When the neutral V_Pd defect (6-fold site) in Sr3Pd7In2 (C2/m) (36-atom cell) is calculated with HISS, the density of states within about 0.4 eV of the Fermi level is 0.342 states/eV per atom.
When the neutral Ge_Si defect in CaIr2SiGe (P4/nmm) (30-atom cell) is calculated with r2SCAN meta-GGA, the density of states within about 0.4 eV of the Fermi level is 0.412 states/eV per atom.
When the Ag_Pt defect in PtPdCuSn (I-4m2) (1 in 8) is calculated with optPBE-vdW, the density of states within about 0.4 eV of the Fermi level is 0.407 states/eV per atom.
When PtCuAl (P-3m1) is calculated with HSEsol, the density of states within about 0.4 eV of the Fermi level is 0.275 states/eV per atom.
We ran HISS on the neutral V_Cu defect in ZrNbCu2Si4 (P4mm) (32-atom cell) and found that its density of states within about 0.4 eV of the Fermi level is 0.175 states/eV per atom.
We ran optB88-vdW on the Cu_Ir defect in Ti6IrPd (Pm-3) (1 in 4) and found that its density of states within about 0.4 eV of the Fermi level is 1.369 states/eV per atom.
We ran SCAN on Y substituting for In (11-fold site) in Pt2In3 (P-3m1) (1 in 18) and found that its density of states within about 0.4 eV of the Fermi level is 0.234 states/eV per atom.
When the neutral N_C defect in HfZr3CN3 (Pm-3m) (32-atom cell) is calculated with WC, the density of states within about 0.4 eV of the Fermi level is 0.312 states/eV per atom.
We ran DFT (PBEsol) on a neutral Ir-on-Au antisite in ScIrAu2 (P4/mmm) (32-atom cell) and found that its density of states within about 0.4 eV of the Fermi level is 0.287 states/eV per atom.
We ran DFT (PBEsol) on Si substituting for In in InGa3N2As2 (Cmm2) (1 in 4) and found that its density of states within about 0.4 eV of the Fermi level is 0.113 states/eV per atom.
We ran HSE06 hybrid DFT on CuNiZn2Ge (P2/m) and found that its density of states within about 0.4 eV of the Fermi level is 0.213 states/eV per atom.
When C11b Cr2Al (I4/mmm) is calculated with HSE06 hybrid DFT, the density of states within about 0.4 eV of the Fermi level is 0.469 states/eV per atom.
When the Se_N defect (next to 1 Hf and 5 Ti) in HfTi2VN4 (P4mm) (1 in 16) is calculated with HISS, the density of states within about 0.4 eV of the Fermi level is 0.113 states/eV per atom, the spin polarisation near the Fermi level is -24.08 %, the net spin moment of the cell is 10.74 μB and the largest spin moment on one atom is 2.157 μB.
When the neutral V_Mn defect (site 2 of 2) in Mn6IrCo (P-6m2) (24-atom cell) is calculated with DFT (PBEsol), the density of states within about 0.4 eV of the Fermi level is 1.212 states/eV per atom.
When the neutral Sn_i defect in AuCuSn2 (P1) (24-atom cell) is calculated with SG4, the density of states within about 0.4 eV of the Fermi level is 0.372 states/eV per atom.
We ran HSE06 hybrid DFT on the Rh_Ti defect in delta′-dititanium nitride (1 in 20) and found that its density of states within about 0.4 eV of the Fermi level is 0.372 states/eV per atom.
When the B_C defect (site 1 of 2) in TaNb2CN2 (P3m1) (1 in 8) is calculated with SOGGA, the density of states within about 0.4 eV of the Fermi level is 0.330 states/eV per atom.
We ran HSE06 hybrid DFT on Cu substituting for Ni in ZrNiBi (F-43m) (1 in 8) (remark: doubtful: the cell may not be fully relaxed) and found that its density of states within about 0.4 eV of the Fermi level is 0.479 states/eV per atom.
We ran HSE06 hybrid DFT on the Si_Al defect in TiMo5Al2 (P-4m2) (1 in 8) and found that its density of states within about 0.4 eV of the Fermi level is 0.395 states/eV per atom.
We ran WC on In2Cu2BiSb (P-4m2) (remark: doubtful) and found that its density of states within about 0.4 eV of the Fermi level is 0.496 states/eV per atom.
When TaMoN (P4/nmm) is calculated with MVS, the density of states within about 0.4 eV of the Fermi level is 0.262 states/eV per atom.
We ran r2SCAN+SOC on YRhZn (P31m) and found that its density of states within about 0.4 eV of the Fermi level is 0.489 states/eV per atom.
When HfTiPd2Cu2Al2 (P-4m2) is calculated with AM05, the density of states within about 0.4 eV of the Fermi level is 0.440 states/eV per atom.
When V3TaNb2C6 (P-1) is calculated with r2SCAN meta-GGA, the density of states within about 0.4 eV of the Fermi level is 0.430 states/eV per atom.
We ran HSE06 hybrid DFT on the Ga_Cu defect in La2CuO4 (lanthanum cuprate) (Cmce) (1 in 4) and found that its density of states within about 0.4 eV of the Fermi level is 0.040 states/eV per atom.
We ran r2SCAN+SOC on Hf2Ti5N7 (R-3m) and found that its density of states within about 0.4 eV of the Fermi level is 0.388 states/eV per atom.
When the Y_Sc defect (next to 1 C, 1 N and 4 O) in Sc4CNO2 (I4/mmm) (1 in 16) is calculated with r2SCAN meta-GGA, the density of states within about 0.4 eV of the Fermi level is 0.196 states/eV per atom.
When a neutral Mn-on-Zr antisite (site 1 of 2) in Zr2TiMnS6 (R3) (30-atom cell) is calculated with r2SCAN meta-GGA (remark: doubtful), the density of states within about 0.4 eV of the Fermi level is 0.313 states/eV per atom, the spin polarisation near the Fermi level is -42.14 %, the net spin moment of the cell is 15.99 μB and the largest spin moment on one atom is 4.195 μB.
When the Ir_V defect in V3Co (Pm-3n) (1 in 24) is calculated with HSE06 hybrid DFT, the density of states within about 0.4 eV of the Fermi level is 0.594 states/eV per atom.
When the Sb_Si defect in Co2HfSi2 (I4/mmm) (1 in 10) is calculated with DFT (PBEsol), the density of states within about 0.4 eV of the Fermi level is 0.596 states/eV per atom.
When the Pd_Zr defect in Zr3O (P6_322) (1 in 18) is calculated with DFT (PBEsol), the density of states within about 0.4 eV of the Fermi level is 0.704 states/eV per atom.
We ran TPSS on Pd2Ni2GeTi (P4mm) (remark: doubtful: the average over energy may be far from the value at the Fermi level itself, and can even change the other way) and found that its density of states within about 0.4 eV of the Fermi level is 0.569 states/eV per atom.